formula & space group & method & result \\
\hline
CsGaO₂ & Pbca, orthorhombic & r2SCAN + SOC & valence-band spin-splitting energy 0.00 meV; valence-band spin-splitting strength αv 0.00 eV Å; spin splitting of the conduction band 0.00 meV; k-linear conduction-band spin-splitting coefficient 0.00 eV Å \\
CaPdAl & P-62m & r2SCAN meta-GGA & hyperbolic bandwidth 0.00 eV; average interband ε₂ between 800 and 2500 nm 41 \\
Sc₃InO & Cmcm, orthorhombic & r2SCAN meta-GGA & atomic volume 18 Å³ per atom \\
KVCl₄ & I4̄, tetragonal & r2SCAN+U+rVV10 & Js 0.14 T \\
Ag2PaF8 & Fmm2 & HSE06 hybrid DFT & theoretical minimum vertical gap between the valence and conduction bands 0.35 eV \\
LaIrGeN & P4/nmm, tetragonal & r2SCAN meta-GGA & ⟨q_Bader⟩(La) 1.83 e; ⟨q_Bader⟩(Ir) -0.84 e; ⟨q_Bader⟩(Ge) 0.73 e; ⟨q_Bader⟩(N) -1.72 e \\
La₄Cu₅Sb₈ & P4mm, tetragonal & r2SCAN meta-GGA & ⟨q_Bader⟩(La) 1.53 e; ⟨q_Bader⟩(Cu) -0.11 e; ⟨q_Bader⟩(Sb) -0.70 e \\
Pt2AgAu & R-3m & r2SCAN meta-GGA & spectral reflectance R(λ) at 450 nm 56 %; spectral reflectance R(λ) at 550 nm 61 %; spectral reflectance R(λ) at 633 nm 64 %; spectral reflectance R(λ) at 650 nm 65 % \\